With WC, we obtain for PbSrZr₂O₆ (#38) (remark: doubtful) an electron effective mass of 0.92 m_e.